Computed values

With DFT (PBE), we obtain for Pd5PtGe3 (Amm2, No. 38) a formation energy of -0.47 eV/atom. With vdW-DF-C09, we obtain for L12 Pt3Cd (remark: doubtful: it includes the strain energy of another functional's geometry) a formation energy of -0.19 eV/atom. Calculations on an ultrathin sheet of ordered Sn0.5Ge0.5Se2 with PET-OMat-S (machine-learned potential) yield a formation energy of -0.22 eV/atom. Calculations on an ultrathin sheet of ordered Hf0.5Ti0.5SSe (Pm, No. 6) (1-layer-thick film) with PBE+D3(BJ) yield a formation energy of -1.27 eV/atom.